Calculated properties

* PtSnTe (space group Pca21, no. 29): r²SCAN energy of formation -0.57 eV per atom